Task: estimate the r2SCAN+rVV10 result for amorphous Sn$_{0.49}$In$_{0.34}$Mg$_{0.17}$O$_{1.66}$ (remark: a learned potential made the glass).
Answer: harmonic lattice specific heat C$_{V}$ at 500 K 0.465 kJ/(kg K) and harmonic lattice specific heat C$_{V}$ at 600 K 0.480 kJ/(kg K)

Q: What does r2SCAN+rVV10 give for amorphous Hf$_{0.7}$Ta$_{0.3}$O$_{2.15}$ (remark: a learned potential made the glass)?
A: The harmonic lattice specific heat C$_{V}$ at 500 K is 0.326 kJ/(kg K) and the harmonic lattice specific heat C$_{V}$ at 600 K is 0.338 kJ/(kg K).

Task: estimate the r2SCAN+rVV10 result for amorphous La$_{0.81}$Al$_{0.19}$O$_{x}$ (remark: a learned potential made the glass).
Answer: harmonic lattice specific heat C$_{V}$ at 100 K 0.181 kJ/(kg K), harmonic lattice specific heat C$_{V}$ at 150 K 0.254 kJ/(kg K), harmonic lattice specific heat C$_{V}$ at 200 K 0.304 kJ/(kg K), harmonic lattice specific heat C$_{V}$ at 250 K 0.338 kJ/(kg K), harmonic lattice specific heat C$_{V}$ at 300 K 0.362 kJ/(kg K) and harmonic lattice specific heat C$_{V}$ at 400 K 0.391 kJ/(kg K)

Q: What does r2SCAN+rVV10 give for amorphous Zr$_{0.57}$Al$_{0.33}$Hf$_{0.1}$O$_{1.84}$ (remark: a learned potential made the glass)?
A: The harmonic lattice specific heat C$_{V}$ at 500 K is 0.574 kJ/(kg K) and the harmonic lattice specific heat C$_{V}$ at 600 K is 0.596 kJ/(kg K).

Task: estimate the r2SCAN+rVV10 result for amorphous Si35Zr15Te50 oxide (remark: a learned potential made the glass).
Answer: harmonic lattice specific heat C$_{V}$ at 100 K 0.197 kJ/(kg K), harmonic lattice specific heat C$_{V}$ at 150 K 0.284 kJ/(kg K), harmonic lattice specific heat C$_{V}$ at 200 K 0.352 kJ/(kg K), harmonic lattice specific heat C$_{V}$ at 250 K 0.405 kJ/(kg K), harmonic lattice specific heat C$_{V}$ at 300 K 0.446 kJ/(kg K) and harmonic lattice specific heat C$_{V}$ at 400 K 0.503 kJ/(kg K)

Q: What does r2SCAN+rVV10 give for amorphous H35Si30N25O10 at 2.206 g/cm³ (remark: a learned potential made the glass)?
A: The harmonic lattice specific heat C$_{V}$ at 100 K is 0.258 kJ/(kg K), the harmonic lattice specific heat C$_{V}$ at 150 K is 0.424 kJ/(kg K), the harmonic lattice specific heat C$_{V}$ at 200 K is 0.579 kJ/(kg K), the harmonic lattice specific heat C$_{V}$ at 250 K is 0.724 kJ/(kg K), the harmonic lattice specific heat C$_{V}$ at 300 K is 0.853 kJ/(kg K) and the harmonic lattice specific heat C$_{V}$ at 400 K is 1.06 kJ/(kg K).

Task: estimate the r2SCAN result for amorphous Co$_{0.85}$Hf$_{0.15}$ (remark: a learned potential made the glass).
Answer: harmonic lattice specific heat C$_{V}$ at 100 K 0.194 kJ/(kg K), harmonic lattice specific heat C$_{V}$ at 150 K 0.251 kJ/(kg K), harmonic lattice specific heat C$_{V}$ at 200 K 0.279 kJ/(kg K), harmonic lattice specific heat C$_{V}$ at 250 K 0.294 kJ/(kg K), harmonic lattice specific heat C$_{V}$ at 300 K 0.302 kJ/(kg K) and harmonic lattice specific heat C$_{V}$ at 400 K 0.311 kJ/(kg K)

Task: estimate the r2SCAN+rVV10 result for amorphous Ge37As23Se40 (remark: a learned potential made the glass).
Answer: harmonic lattice specific heat C$_{V}$ at 500 K 0.323 kJ/(kg K) and harmonic lattice specific heat C$_{V}$ at 600 K 0.325 kJ/(kg K)

Q: What does r2SCAN+rVV10 give for amorphous Ti$_{0.62}$Ta$_{0.23}$Sc$_{0.1}$Zr$_{0.05}$O$_{2.06}$ (remark: a learned potential made the glass)?
A: The harmonic lattice specific heat C$_{V}$ at 500 K is 0.594 kJ/(kg K) and the harmonic lattice specific heat C$_{V}$ at 600 K is 0.616 kJ/(kg K).

Task: estimate the r2SCAN+rVV10 result for Si₀.₈₂Al₀.₁P₀.₀₈Ox glass (remark: a learned potential made the glass).
Answer: harmonic lattice specific heat C$_{V}$ at 100 K 0.259 kJ/(kg K), harmonic lattice specific heat C$_{V}$ at 150 K 0.410 kJ/(kg K), harmonic lattice specific heat C$_{V}$ at 200 K 0.538 kJ/(kg K), harmonic lattice specific heat C$_{V}$ at 250 K 0.645 kJ/(kg K), harmonic lattice specific heat C$_{V}$ at 300 K 0.736 kJ/(kg K) and harmonic lattice specific heat C$_{V}$ at 400 K 0.875 kJ/(kg K)

Task: estimate the r2SCAN+rVV10 result for amorphous silicon-boron-hydrogen (48 at.% Si, 29 at.% B and 23 at.% H, density 2.258 g/cm³) (remark: a learned potential made the glass).
Answer: harmonic lattice specific heat C$_{V}$ at 500 K 1.13 kJ/(kg K) and harmonic lattice specific heat C$_{V}$ at 600 K 1.20 kJ/(kg K)

Q: What does r2SCAN+rVV10 give for amorphous Si$_{0.47}$Te$_{0.27}$Se$_{0.26}$ (remark: a learned potential made the glass)?
A: The harmonic lattice specific heat C$_{V}$ at 500 K is 0.349 kJ/(kg K) and the harmonic lattice specific heat C$_{V}$ at 600 K is 0.354 kJ/(kg K).

Q: What does r2SCAN+rVV10 give for amorphous Hf$_{0.69}$Si$_{0.31}$O$_{2}$ (remark: a learned potential made the glass)?
A: The harmonic lattice specific heat C$_{V}$ at 100 K is 0.132 kJ/(kg K), the harmonic lattice specific heat C$_{V}$ at 150 K is 0.197 kJ/(kg K), the harmonic lattice specific heat C$_{V}$ at 200 K is 0.249 kJ/(kg K), the harmonic lattice specific heat C$_{V}$ at 250 K is 0.290 kJ/(kg K), the harmonic lattice specific heat C$_{V}$ at 300 K is 0.322 kJ/(kg K) and the harmonic lattice specific heat C$_{V}$ at 400 K is 0.365 kJ/(kg K).

Task: estimate the r2SCAN+rVV10 result for amorphous Te$_{0.74}$Ge$_{0.2}$Se$_{0.06}$ (remark: a learned potential made the glass).
Answer: harmonic lattice specific heat C$_{V}$ at 500 K 0.217 kJ/(kg K) and harmonic lattice specific heat C$_{V}$ at 600 K 0.218 kJ/(kg K)

Task: estimate the r2SCAN result for amorphous W$_{0.56}$N$_{0.39}$Pd$_{0.05}$ (remark: a learned potential made the glass).
Answer: harmonic lattice specific heat C$_{V}$ at 500 K 0.201 kJ/(kg K) and harmonic lattice specific heat C$_{V}$ at 600 K 0.206 kJ/(kg K)

Task: estimate the r2SCAN+rVV10 result for amorphous hafnium lutetium silicon oxynitride (Lu/(Hf+Lu+Si) = 0.4, Si/(Hf+Lu+Si) = 0.05, N/(N+O) = 0.5) (remark: a learned potential made the glass).
Answer: harmonic lattice specific heat C$_{V}$ at 500 K 0.285 kJ/(kg K) and harmonic lattice specific heat C$_{V}$ at 600 K 0.294 kJ/(kg K)

Q: What does r2SCAN+rVV10 give for amorphous P9Se91 (remark: a learned potential made the glass)?
A: The harmonic lattice specific heat C$_{V}$ at 100 K is 0.234 kJ/(kg K), the harmonic lattice specific heat C$_{V}$ at 150 K is 0.275 kJ/(kg K), the harmonic lattice specific heat C$_{V}$ at 200 K is 0.296 kJ/(kg K), the harmonic lattice specific heat C$_{V}$ at 250 K is 0.308 kJ/(kg K), the harmonic lattice specific heat C$_{V}$ at 300 K is 0.315 kJ/(kg K) and the harmonic lattice specific heat C$_{V}$ at 400 K is 0.323 kJ/(kg K).

Task: estimate the r2SCAN result for amorphous Co$_{0.67}$P$_{0.18}$Ti$_{0.1}$B$_{0.05}$ (remark: a learned potential made the glass).
Answer: harmonic lattice specific heat C$_{V}$ at 500 K 0.473 kJ/(kg K) and harmonic lattice specific heat C$_{V}$ at 600 K 0.479 kJ/(kg K)

Task: estimate the r2SCAN result for amorphous W$_{0.69}$Y$_{0.31}$ (remark: a learned potential made the glass).
Answer: harmonic lattice specific heat C$_{V}$ at 500 K 0.160 kJ/(kg K) and harmonic lattice specific heat C$_{V}$ at 600 K 0.160 kJ/(kg K)

Task: estimate the r2SCAN+rVV10 result for amorphous Ge32As20Se28Te20 (remark: a learned potential made the glass).
Answer: harmonic lattice specific heat C$_{V}$ at 500 K 0.285 kJ/(kg K) and harmonic lattice specific heat C$_{V}$ at 600 K 0.287 kJ/(kg K)

Q: What does r2SCAN+rVV10 give for amorphous Si84Al10P6 oxide (remark: a learned potential made the glass; the cells have voids)?
A: The harmonic lattice specific heat C$_{V}$ at 500 K is 0.970 kJ/(kg K) and the harmonic lattice specific heat C$_{V}$ at 600 K is 1.04 kJ/(kg K).

Task: estimate the r2SCAN+rVV10 result for amorphous silicon calcium oxynitride (Ca/(Si+Ca) = 0.16, N/(N+O) = 0.18) (remark: a learned potential made the glass).
Answer: harmonic lattice specific heat C$_{V}$ at 500 K 0.944 kJ/(kg K) and harmonic lattice specific heat C$_{V}$ at 600 K 1.00 kJ/(kg K)

Q: What does r2SCAN give for amorphous W50B40Ta10 (remark: a learned potential made the glass)?
A: The harmonic lattice specific heat C$_{V}$ at 500 K is 0.198 kJ/(kg K) and the harmonic lattice specific heat C$_{V}$ at 600 K is 0.204 kJ/(kg K).

Task: estimate the r2SCAN+rVV10 result for glassy Si13.4B13.1Al10.8O62.7 (remark: a learned potential made the glass).
Answer: harmonic lattice specific heat C$_{V}$ at 500 K 1.06 kJ/(kg K) and harmonic lattice specific heat C$_{V}$ at 600 K 1.13 kJ/(kg K)